First-principles data

| compound | space group | system | lab value | theory | result |
|---|---|---|---|---|---|
| La<sub>4</sub>Ni<sub>3</sub>Ir | Pmm2 | - | - | r²SCAN | net magnetic moment μ 0.00 μB/atom |
| SrBiSbO6 | P312 | - | - | r²SCAN+rVV10 | net magnetic moment μ 0.00 μB/atom |
| (310)-oriented Cr<sub>5</sub>B<sub>3</sub> surface | I4/mcm | nonmagnetic calculation | Cr5B3 (I4/mcm): work function = 2.72 eV (thermionic emission) | r²SCAN | E<sub>vac</sub> − E<sub>F</sub> 4.53 eV |
| Rb2BeSiTe2Se2 | C2/c | - | - | r²SCAN+rVV10 | enthalpy of formation -0.89 eV per atom |
| InCrNbO7 | Pca21 | (010) surface | - | r²SCAN+rVV10 | electron affinity E<sub>ea</sub> calculated with a semilocal XC functional 6.82 eV; ionisation potential from a semi-local functional 8.76 eV |
| BaCaHfO<sub>4</sub> | Pnma | - | - | HSE | theoretical VBM–CBM gap 5.37 eV |
| SrZn<sub>15</sub>S<sub>16</sub> | Pm | - | - | r²SCANh | mass density 4.03 g/cm³; energy above the convex hull of competing phases 38 meV per atom |
| CuAs2O4 | P42/mbc | - | - | r²SCAN+U | B<sub>0</sub> 38 GPa |